Calculated properties

rhombohedral ordered Ba$_{0.5}$Ca$_{0.5}$InCl$_{3}$ (R3, No. 146) was studied in r2SCAN+rVV10, where its average Ba Bader charge equals 1.61 e, its average Ca Bader charge equals 1.60 e, its average In Bader charge equals 0.78 e and its average Cl Bader charge equals -0.80 e. Within DFT (r2SCAN), tetragonal intermetallic Y$_{2}$Pt$_{3}$AgAl$_{4}$ (P-4m2, No. 115) is found to have an average Y Bader charge of 1.80 e, an average Pt Bader charge of -3.18 e, an average Ag Bader charge of -1.10 e and an average Al Bader charge of 1.76 e. Hg (R-3m) was studied in DFT (r2SCAN), where its average Hg Bader charge equals 0.00 e. Within DFT (r2SCAN), Nb14RhIr (Cmmm) is found to have an average Nb Bader charge of 0.23 e, an average Rh Bader charge of -1.34 e and an average Ir Bader charge of -1.83 e. tetragonal intermetallic Na$_{3}$Ba$_{4}$Mg (P4/mmm, No. 123) was studied in DFT (r2SCAN), where its average Na Bader charge equals -0.31 e, its average Ba Bader charge equals 0.60 e and its average Mg Bader charge equals -1.47 e. Within DFT (r2SCAN), rhombohedral lithium scandium plutonium selenide (Li$_{4}$Sc$_{3}$PuSe$_{8}$) (R-3m, No. 166) is found to have an average Li Bader charge of 0.91 e, an average Sc Bader charge of 1.81 e, an average Pu Bader charge of 1.70 e and an average Se Bader charge of -1.35 e. Cu2SiTe2Se (Cmc21) was studied in DFT (r2SCAN), where its average Cu Bader charge equals 0.27 e, its average Si Bader charge equals 1.13 e, its average Te Bader charge equals -0.40 e and its average Se Bader charge equals -0.87 e. Within r2SCAN+rVV10, C3H2K2O5 (P21/c) is found to have an average K Bader charge of 0.88 e, an average H Bader charge of 0.32 e, an average C Bader charge of 1.33 e and an average O Bader charge of -1.28 e. Within r2SCAN+U+rVV10, monoclinic C$_{4}$H$_{6}$CoO$_{6}$ (P2$_{1}$/c, No. 14) is found to have an average Co Bader charge of 1.47 e, an average H Bader charge of 0.28 e, an average C Bader charge of 1.08 e and an average O Bader charge of -1.25 e. Within DFT (r2SCAN), orthorhombic cesium tungsten hydride (Cs$_{3}$WH$_{7}$) (Fmm2, No. 42) is found to have an average Cs Bader charge of 0.80 e, an average W Bader charge of 1.46 e and an average H Bader charge of -0.55 e. Rb6ScSe4 (P63mc) was studied in r2SCAN+rVV10, where its average Rb Bader charge equals 0.72 e, its average Sc Bader charge equals 1.70 e and its average Se Bader charge equals -1.45 e. tetragonal niobium vanadium iron boride (Nb$_{2}$VFe$_{5}$B$_{2}$) (P4/mbm, No. 127) was studied in DFT (r2SCAN), where its average Nb Bader charge equals 1.23 e, its average V Bader charge equals 0.90 e, its average Fe Bader charge equals -0.36 e and its average B Bader charge equals -0.79 e. BiNiO3 (R3) was studied in r2SCAN+U, where its average Bi Bader charge equals 2.24 e, its average Ni Bader charge equals 1.32 e and its average O Bader charge equals -1.19 e. orthorhombic intermetallic CaAuZn (Pnma, No. 62) was studied in DFT (r2SCAN), where its average Ca Bader charge equals 1.41 e, its average Au Bader charge equals -1.41 e and its average Zn Bader charge equals 0.01 e. Within r2SCAN+U, rhombohedral sodium scandium molybdenum oxide (Na$_{4}$Sc$_{3}$MoO$_{8}$) (R-3m, No. 166) is found to have an average Na Bader charge of 0.86 e, an average Sc Bader charge of 2.05 e, an average Mo Bader charge of 1.85 e and an average O Bader charge of -1.43 e. Within DFT (r2SCAN), Ca2NF (I41/amd) is found to have an average Ca Bader charge of 1.46 e, an average N Bader charge of -2.03 e and an average F Bader charge of -0.90 e. Within DFT (r2SCAN), tetragonal Pd3 S1 Se2 (P4$_{2}$/mbc, No. 135) is found to have an average Pd Bader charge of 0.27 e, an average Se Bader charge of -0.20 e and an average S Bader charge of -0.40 e. Within DFT (r2SCAN), monoclinic lead palladium fluoride (PbPdF$_{5}$) (C2/c, No. 15) is found to have an average Pb Bader charge of 1.66 e, an average Pd Bader charge of 1.59 e and an average F Bader charge of -0.65 e. orthorhombic calcium scandium zirconium nitride (CaScZr$_{2}$N$_{4}$) (Imma, No. 74) was studied in DFT (r2SCAN), where its average Ca Bader charge equals 1.38 e, its average Sc Bader charge equals 1.82 e, its average Zr Bader charge equals 2.20 e and its average N Bader charge equals -1.90 e. monoclinic intermetallic Ba$_{8}$RhPt$_{2}$ (C2/m, No. 12) was studied in r2SCAN+rVV10, where its average Ba Bader charge equals 0.68 e, its average Rh Bader charge equals -1.80 e and its average Pt Bader charge equals -1.81 e. Within DFT (r2SCAN), CuSc2InS4 (Cmcm) is found to have an average Cu Bader charge of 0.48 e, an average Sc Bader charge of 1.86 e, an average In Bader charge of 0.75 e and an average S Bader charge of -1.24 e. tetragonal radium lanthanum cobalt sulfide (RaLa$_{2}$CoS$_{5}$) (I4/mcm, No. 140) was studied in DFT (r2SCAN), where its average Ra Bader charge equals 1.56 e, its average La Bader charge equals 1.91 e, its average Co Bader charge equals 0.89 e and its average S Bader charge equals -1.25 e. monoclinic C$_{14}$H$_{8}$F$_{12}$FeP$_{2}$ (C2/c, No. 15) was studied in r2SCAN+rVV10, where its average Fe Bader charge equals 0.84 e, its average C Bader charge equals 0.22 e, its average P Bader charge equals 1.67 e, its average H Bader charge equals 0.11 e and its average F Bader charge equals -0.67 e. Within r2SCAN+rVV10, orthorhombic Po2 Rb3 S2 Ta1 (Fmm2, No. 42) is found to have an average Rb Bader charge of 0.80 e, an average Ta Bader charge of 1.74 e, an average Po Bader charge of -0.99 e and an average S Bader charge of -1.08 e. Within r2SCAN+U+rVV10, RbZn2MnCl8 (P-1) is found to have an average Rb Bader charge of 0.89 e, an average Zn Bader charge of 1.17 e, an average Mn Bader charge of 1.61 e and an average Cl Bader charge of -0.61 e. rhombohedral zinc nickel iridium oxide (ZnNi$_{2}$IrO$_{6}$) (R3, No. 146) was studied in r2SCAN+U, where its average Zn Bader charge equals 1.41 e, its average Ni Bader charge equals 1.37 e, its average Ir Bader charge equals 2.17 e and its average O Bader charge equals -1.05 e. CsV3O6(SeO3)2 (P63) was studied in DFT (r2SCAN), where its average Cs Bader charge equals 0.93 e, its average V Bader charge equals 2.32 e, its average Se Bader charge equals 2.15 e and its average O Bader charge equals -1.01 e. triclinic LiYMo$_{2}$O$_{8}$ (lithium yttrium molybdate) (P-1, No. 2) was studied in DFT (r2SCAN), where its average Li Bader charge equals 0.92 e, its average Y Bader charge equals 2.32 e, its average Mo Bader charge equals 2.76 e and its average O Bader charge equals -1.10 e. Within DFT (r2SCAN), monoclinic intermetallic Pd$_{5}$Au$_{7}$ (C2/m, No. 12) is found to have an average Pd Bader charge of 0.06 e and an average Au Bader charge of -0.04 e. cubic magnesium palladium silver germanide (MgPdAgGe) (F-43m, No. 216) was studied in DFT (r2SCAN), where its average Mg Bader charge equals 1.61 e, its average Pd Bader charge equals -0.95 e, its average Ag Bader charge equals -0.47 e and its average Ge Bader charge equals -0.19 e. monoclinic As1 Cu3 S2 Se2 (C2, No. 5) was studied in DFT (r2SCAN), where its average Cu Bader charge equals 0.51 e, its average As Bader charge equals 0.76 e, its average Se Bader charge equals -0.47 e and its average S Bader charge equals -0.67 e. Within r2SCAN+rVV10, monoclinic C$_{18}$H$_{15}$NO$_{5}$ (Cc, No. 9) is found to have an average C Bader charge of 0.32 e, an average H Bader charge of 0.09 e, an average O Bader charge of -1.18 e and an average N Bader charge of -1.21 e.